Computed values

sapphire (Al2O3), substitutional N impurity at the O site next to a substitutional Zn impurity at the Al site, charge +1, spin 1/2, about C1 symmetry, nucleus: Al with 5 O at 1.86 to 1.96 Å and 1 N at 2.03 Å, 2.03 Å from the atom with the most spin by r2SCAN on HSE06 geometries (remark: this charge is never the stable one) -> ²⁷Al quadrupolar coupling constant 3.28 MHz, site spin magnetisation (Voronoi-cell integration) -0.005 electrons
wurtzite AlN (P63mc, No. 186), substitutional Mn impurity at the Al site, charge +2, spin 1, about C3v symmetry, nucleus: Al with 4 N at 1.86 to 1.98 Å, 3.15 Å from the atom with the most spin, mean of 6 alike by r2SCAN on HSE06 geometries -> ²⁷Al quadrupolar coupling constant 8.27 MHz, site spin magnetisation (Voronoi-cell integration) 0.007 electrons